Computed values

trigonal HgZn2SeTe2 (P3m1) was studied in PBEsol0, where its calculated band gap equals 0.45 eV.